Computed values

We ran DFT-r2SCAN on Tl2SrF8 (C2/m) and found that its mean atomic volume is 13.0 Å3/atom.
We ran DFT-r2SCAN on La₈PdCu₂ (C2/m) and found that its zz component of the Pd electric-field-gradient tensor in its principal axis system is 4.53 ×10²¹ V/m², its asymmetry parameter of the electric field gradient at Pd is 0.27, its absolute value of eQV_zz/h at the palladium nucleus is 72.3 MHz, its highest NQR transition frequency for Pd is 21.4 MHz, its zz component of the Cu electric-field-gradient tensor in its principal axis system is 3.05 ×10²¹ V/m² and its asymmetry parameter of the electric field gradient at Cu is 0.98.
We ran DFT-r2SCAN on Mn₃Cu₄Ge₂ (P6̄2m) and found that its real part of the dielectric constant at a wavelength of 633 nm is -4.3 and its imaginary part of the dielectric function at 633 nm is 17.
When AgPtF₅ (C2/c) is calculated with DFT-r2SCAN, the B_0 is 38 GPa.
When RbPaTiO5 (C2/c) is calculated with DFT-r2SCAN, the occupation n_4p per Rb atom is 6.0, the VBM-referenced center of mass of the occupied Rb 4p partial DOS is -8.33 eV, the occupation n_6d per Pa atom is 1.6, the VBM-referenced center of mass of the occupied Pa 6d partial DOS is -2.76 eV, the occupation n_5f per Pa atom is 1.5 and the VBM-referenced center of mass of the occupied Pa 5f partial DOS is -1.62 eV.
We ran DFT-r2SCAN on Ba₅Ga₂Sn₅ (C2/m) and found that its zz component of the Ga electric-field-gradient tensor in its principal axis system is 6.44 ×10²¹ V/m², its asymmetry parameter of the electric field gradient at Ga is 0.04, its absolute value of eQV_zz/h at the gallium nucleus is 26.6 MHz and its highest NQR transition frequency for Ga is 13.3 MHz.
When Chevrel-phase TmMo₆S₈ is calculated with DFT-r2SCAN (remark: metallic, and in good metals electrons carry most of the heat), the ratio of bulk to shear moduli (K/G) is 2.10, the longitudinal wave velocity is 5.10 km s⁻¹, the v_t is 2.75 km s⁻¹, the v_m is 3.07 km s⁻¹, the T_Debye is 349 K and the κ_L,min is 0.86 W/m·K.
We ran r2SCAN+rVV10 on TlSc₂I₆ (C2/m) and found that its avg. Bader vol. (Tl) is 33.1 Å³, its avg. Bader vol. (Sc) is 12.3 Å³ and its avg. Bader vol. (I) is 49.5 Å³.
When MgCdS₂ (P3m1) is calculated with DFT-r2SCAN, the avg. Bader vol. (Mg) is 6.1 Å³, the avg. Bader vol. (Cd) is 19.9 Å³ and the avg. Bader vol. (S) is 30.2 Å³.
When 2H-AgNiO2 (P63/mmc) is calculated with r2SCAN+U, the logarithmic derivative of the magnetic moment with respect to volume is 1.12 and the bulk modulus under hydrostatic loading is 148 GPa.
We ran DFT-r2SCAN on Dy₃S₂Cl₅ (Pnma) and found that its ΔE(VB1–VB2) is 0.00 eV.
When PbLa₂Cl₈ (C2/m) is calculated with r2SCAN shifted to the HSE06 gap + spin-orbit coupling, the index of refraction at 589 nm along a principal axis tilted 31° from a is 2.03, the refractive index (589 nm, 13° from c) is 2.11 and the refractive index along the b axis at 589 nm is 2.11.
When Na₃BaCa₂BiSb₂ (Amm2) is calculated with r2SCAN+rVV10, the calculated bandgap is 1.10 eV.
We ran DFT-r2SCAN on V-phase Ti₄Ni₄Si₇ and found that its real part of the dielectric constant at a wavelength of 633 nm is 2.7 and its imaginary part of the dielectric function at 633 nm is 20.
We ran DFT-r2SCAN on φ-AgIn₂ and found that its spectral extent of optical hyperbolicity is 0.00 eV and its avg. Im ε_inter for λ from 800 to 2500 nm is 51.
When UPuNiPt (F4̄3m) is calculated with DFT-r2SCAN, the avg. Bader vol. (U) is 18.1 Å³, the avg. Bader vol. (Pu) is 18.3 Å³, the avg. Bader vol. (Ni) is 13.7 Å³ and the avg. Bader vol. (Pt) is 20.7 Å³.
We ran DFT-r2SCAN on Y₂ZrRu₃ (Cmmm) and found that its ε_2^inter(3 eV) is 13 and its ε_2^inter(5 eV) is 11.
When cubic K₃Bi is calculated with r2SCAN+rVV10, the B_0 is 14 GPa.
We ran DFT-r2SCAN on SrV₂As₂ (I4/mmm) and found that its mean atomic volume is 20.6 Å3/atom.
We ran r2SCAN+rVV10 on C₁₀H₁₂ClN₃O₃S (Cc) and found that its zz component of the S electric-field-gradient tensor in its principal axis system is 4.84 ×10²¹ V/m², its asymmetry parameter of the electric field gradient at S is 0.05, its absolute value of eQV_zz/h at the sulfur nucleus is 8.13 MHz, its highest NQR transition frequency for S is 4.06 MHz, its zz component of the Cl electric-field-gradient tensor in its principal axis system is 2.53 ×10²¹ V/m² and its asymmetry parameter of the electric field gradient at Cl is 0.58.
We ran r2SCAN+rVV10 on K₂LiUSe₄ (P2/m) and found that its E_hull is 25 meV/atom, its E_coh per atom is 3.98 eV/atom, its D_calc is 4.81 g/cm^3 and its ΔE_f with SOC is -1.462 eV/atom.
When GdPuMn₂As₂O₂ (P4mm) is calculated with DFT-r2SCAN, the ΔE_f is -2.02 eV/atom.
We ran DFT-r2SCAN on Sc₂Se₃ (P3̄1c) and found that its Sc–Se nearest-neighbor distance is 2.67 angstrom.
We ran DFT-r2SCAN on CoPdAs₄ (P2/m) and found that its C46 is -12.3 GPa.